Computed values

At the r2SCAN level, orthorhombic UBC [P2_12_12_1] shows a density of 11.28 g/cm3, a decomposition energy ΔE_d (compound minus competing phases) of 192 meV/atom, a cohesive energy per atom of 6.75 eV atom⁻¹ and a DOS at the Fermi level of 0.50 per eV per atom. At the DD-RSH-CAM with spin-orbit coupling level, triclinic SrGa2Se4O12 [P-1] shows a computed E_g of 7.36 eV. According to r2SCAN, rhombohedral TiKO2(10-14) [R-3m] has a surface energy of 0.47 J/m2. At the r2SCAN level, orthorhombic VTaB2 [Cmcm] shows a V/N of 10.1 Å³ per atom. According to PBEsol, hexagonal AlNi2Mg3La3(30-31) [P-62m] (spin-paired calculation) has a surface energy of 1.01 J/m2. At the r2SCAN+rVV10 level, rhombohedral InScSi2Se6 [R3] shows a density of 4.63 g/cm3, a decomposition energy ΔE_d (compound minus competing phases) of 7 meV/atom and a cohesive energy per atom of 4.17 eV atom⁻¹. At the r2SCAN level, tetragonal Ti6Au2N5 [P4/mmm] (remark: the magnetic order is undecided) shows a net magnetization of 0.00 Bohr magnetons per atom. According to r2SCAN+U, tetragonal Cu2PbO4 [I4_1/a] has an E_form of -0.91 eV atom⁻¹. According to r2SCAN, cubic Pt6Co2B(100) [Fm-3m] has a surface energy of 1.85 J/m2. According to r2SCAN, monoclinic CoNi3Te8 [P2/m] has a shear modulus μ of 36 GPa and a modulus of elasticity of 88 GPa. According to r2SCAN, orthorhombic GaNi4N(010) [Cmmm] has a vacuum work function of 4.95 eV. At the r2SCAN level, monoclinic Cu2Li2SiTe3Se [Cm] shows a density of 4.99 g/cm3, a decomposition energy ΔE_d (compound minus competing phases) of 169 meV/atom and a cohesive energy per atom of 3.17 eV atom⁻¹. At the HSE06 with spin-orbit coupling level, RbKCu2Te2 [P2/m] shows a computed E_g of 1.31 eV. At the r2SCAN+rVV10 level, monoclinic MgV2O8H4(10-1) [C2] shows a surface energy of 0.54 J/m2. According to r2SCAN+rVV10, Zn2SnO4 [P4122] has a net magnetization of 0.00 Bohr magnetons per atom. According to HSE06, Li2V7Si4S16 [P1] has a computed direct gap E_g^dir of 2.61 eV.